Formula & Space group & Method & Result \\
\hline
C4H14N2O16Se6Zn2 & P-1 & r2SCAN+rVV10 & formation enthalpy -0.72 eV/atom \\
LiLa2FeO6 & R-3, #148 & r2SCAN+U shifted to the HSE06 gap & long-wavelength limit of the optical refractive index n∞ 2.48; high-frequency dielectric constant ε∞ 6.14; n at 589 nm 2.70; birefringence in the long-wavelength limit 0.024; birefringence Δn at 589 nm 0.024; V-number 6.9 \\
ZnCoSnF6 & P312, #149 & r2SCAN+U & volume per atom 14.1 Å3/atom \\
La4Ga2Ge5 & P2/m, #10 & DFT-r2SCAN & elastic stiffness constant C44 56.6 GPa; elastic stiffness constant C55 44.5 GPa; elastic stiffness constant C66 59.9 GPa; elastic stiffness constant C15 1.7 GPa; elastic stiffness constant C25 -4.7 GPa; elastic stiffness constant C35 1.5 GPa \\
Bi3O2F5 & Pnma, #62 & DFT-r2SCAN & conduction-band effective mass 0.77 m0 \\
Hf3Au4Sn4 & I-42m, #121 & DFT-r2SCAN & conduction-band effective mass 0.55 m0 \\
Zr2Ni6Ge & P-3m1 & DFT-r2SCAN & interband ε2 at 0.5 eV 78; interband ε2 at 0.75 eV 50; interband ε2 at 1 eV 40; interband ε2 at 1.25 eV 34; interband ε2 at 1.5 eV 34; interband ε2 at 2 eV 26 \\
Sc4O5 & I4/m, #87 & DFT-r2SCAN & modulus of rigidity (G) 103 GPa; Young's modulus E 258 GPa; Poisson coefficient 0.25; mass density 4.13 g/cm³; bulk modulus 170 GPa; universal elastic anisotropy index 0.22 \\